4H-SiC [P63mc], Be on C's site, 4H polytype, charge -1, spin 1/2, on the quasi-cubic site of C, about Cs symmetry, nucleus: Si with 3 C at 1.88 to 1.92 Å and 1 Be at 2.02 Å, 2.02 Å from the atom with the most spin, mean of 2 alike; HSE (remark: the isotropic part lacks core polarization); isotropic part of the ²⁹Si hyperfine tensor: -158 MHz; axial component b of the ²⁹Si hyperfine tensor (A∥ = a + 2b): -29.6 MHz